Compound	Space group	Theory	Result
rhombohedral NbKO3	R3m	r2SCAN	mean Bader charge (K) 0.84 e; mean Bader charge (Nb) 2.85 e; mean Bader charge (O) -1.23 e
RbScSe2O6	P6_3mc	r2SCAN	shear modulus 24.5 GPa; Young's modulus 60.9 GPa; Poisson ratio 0.24; density 3.80 g/cm³; hydrostatic bulk modulus 25.7 GPa; universal anisotropy index 4.0
Y3Si3O10F	P2_1/c	r²SCAN + SOC	valence spin splitting 0.00 meV; valence spin splitting coefficient α 0.00 eV Å; conduction spin splitting 0.00 meV; conduction spin splitting coefficient α 0.00 eV Å
PtMg5	Pmma	r2SCAN	absorption of a small sphere in water (400 to 700 nm) 14 μm²/μm³; absorption of a small sphere in water (700 to 1350 nm) 1.9 μm²/μm³
EuNaFr2F6	Fm-3m	HSE06	calculated band gap 5.15 eV
Cu2O2F	I4/mmm	r2SCAN	plasma frequency 1.88 eV; rms Fermi velocity 2.37 ×10⁵ m/s; resistivity times mean free path 35.1 ×10⁻¹⁶ Ω m²; lowest plasma frequency 1.71 eV; highest plasma frequency 1.95 eV; resistivity times mean free path along best axis 33.7 ×10⁻¹⁶ Ω m²
Zn5Zr4Sc	P4/mmm	r2SCAN	states at the Fermi level per eV per atom of its element (Sc 3d) 1.03; states at the Fermi level per eV per atom of its element (Zr 4d) 0.81; states at the Fermi level per eV per atom of its element (Zn 3d) 0.011
ScAg7F12	R-3	r2SCAN	volume 14.8 Å³/atom
Co2MnNb	Fm-3m	r2SCAN	interband ε2 (3 eV) 30; interband ε2 (5 eV) 11
Ir12Fe3Mn	P4/mmm	r2SCAN	nearest neighbours (Fe–Ir) 2.69 Å; nearest neighbours (Ir–Ir) 2.69 Å; nearest neighbours (Mn–Ir) 2.69 Å
Pt2CaB2C	I4/mmm	r2SCAN	nearest neighbours (B–C) 1.46 Å; nearest neighbours (Pt–B) 2.25 Å; nearest neighbours (Ca–C) 2.70 Å
Al2Zr3	P4/mbm	r2SCAN	plasma frequency 4.22 eV; rms Fermi velocity 3.70 ×10⁵ m/s; resistivity times mean free path 11.0 ×10⁻¹⁶ Ω m²; lowest plasma frequency 2.84 eV; highest plasma frequency 6.12 eV; resistivity times mean free path along best axis 5.68 ×10⁻¹⁶ Ω m²
HoCeH2I4	P-6m2	r²SCAN+rVV10	volume 27.5 Å³/atom
RhCa2P	R3m	r²SCAN+rVV10	permittivity at 633 nm (ε1) -2.4; permittivity at 633 nm (ε2) 4.7
AgRuSrP	P4/nmm	r2SCAN	states at the Fermi level 0.47 per eV per atom
AlCu6O8Cl	R-3m	r2SCAN	resistivity times mean free path along worst axis 206 ×10⁻¹⁶ Ω m²; spin polarisation of current 79 %
In2La5Si	Pbam	r2SCAN	shear modulus 22.2 GPa; Young's modulus 57.0 GPa; Poisson ratio 0.28; density 6.27 g/cm³; hydrostatic bulk modulus 41.5 GPa; universal anisotropy index 0.69
Zr3Ir2AuZn3	P-62m	r2SCAN	volume 17.3 Å³/atom
MnSc2B6	Pbam	r2SCAN	volume 9.1 Å³/atom
Cs2AcBiS4	P2/m	r²SCAN+rVV10	formation energy -1.56 eV/atom
Sn3HgSbAs	P2_1/m	r²SCAN+rVV10	width of hyperbolic range 0.00 eV; mean interband ε2 from 800 to 2500 nm 81
Y5Rh4Au	P4/mmm	r2SCAN	interband ε2 (3 eV) 8.4; interband ε2 (5 eV) 8.5
Sc3TaMn8	P1	r2SCAN	elastic constant (C45) 0.1 GPa; elastic constant (C46) -0.5 GPa; elastic constant (C56) -7.7 GPa
filled skutterudite Co4BaSb12	-	r2SCAN	calculated band gap with spin-orbit coupling 0.00 eV
MnY2Ge2	C2/m	r2SCAN	mean Bader charge (Y) 1.55 e; mean Bader charge (Mn) 0.10 e; mean Bader charge (Ge) -1.59 e
Ag3Zn2	C2/m	r2SCAN	unscreened plasma energy of free electrons 8.72 eV; least unscreened plasma energy over polarisations 7.89 eV; plasmonic quality −ε1/ε2 at 633 nm 3.0; sunlight absorbed by an opaque piece 17 %; daylight through a 10 nm film 39 %; width of hyperbolic range 0.00 eV
Ba3SbAs	P2_1/c	r²SCAN+rVV10 shifted to the HSE06 gap	refractive index at 589 nm (at 12° from c) 3.47; refractive index at 589 nm (along b) 3.47; refractive index at 589 nm (at 21° from a) 3.68
RaBi2O6	P-31m	r2SCAN	shear modulus 30.7 GPa; Young's modulus 80.9 GPa; Poisson ratio 0.32; density 7.52 g/cm³; hydrostatic bulk modulus 68.6 GPa; universal anisotropy index 1.2
Ga3CuIr	C2/m	r2SCAN	states at the Fermi level 0.24 per eV per atom
MoBi2O6	P4_2/mnm	r2SCAN	mean electron effective mass 0.64 m_e
YbBaPBr	R3m	r²SCAN+rVV10	net magnetic moment 0.02 μB/atom
AlRh4Mg3	P4/mmm	r2SCAN	plasma frequency 6.11 eV; rms Fermi velocity 7.30 ×10⁵ m/s; resistivity times mean free path 9.91 ×10⁻¹⁶ Ω m²; lowest plasma frequency 5.01 eV; highest plasma frequency 6.60 eV; resistivity times mean free path along best axis 8.45 ×10⁻¹⁶ Ω m²